DFT results

BaSr2Bi2O6 (space group I4/mmm); r2SCAN+D3(BJ)-ATM; atomic volume 18.2 Å3/atom
Sb4Se3 (space group R-3m); r2SCAN+D3(BJ); atomic volume 28.3 Å3/atom